r²SCAN+rVV10 gives Zn5In2Sn5N12 (Cm) a net magnetic moment μ of 0.00 μB per atom.
r2SCAN predicts that Rh5IrAs3 (#38) has a net magnetic moment μ of 0.00 μB per atom.
r2SCAN predicts that Sc4Ir3Tl2 (#139) has a net magnetic moment μ of 0.00 μB per atom.
r²SCAN+rVV10 predicts that SrCaTeSe (#160) has a net magnetic moment μ of 0.00 μB per atom.